Ta2AuAl [No. 139] was studied in r2SCAN, where its enthalpy of formation equals -0.26 eV atom⁻¹. Within r2SCAN, Ca2Zn7Al [No. 115] is found to have a real part of the relative permittivity at 633 nm of -13 and an optical dielectric constant (imaginary part, 633 nm) of 15. AcPdSb [No. 194] was studied in r2SCAN+rVV10, where its average volume per atom equals 27.1 Å³/atom. C12H8Cl2CoN4S2 [P-1] was studied in r2SCAN+rVV10, where its C45 equals 3.4 GPa, its C46 equals -0.8 GPa and its C56 equals 0.1 GPa.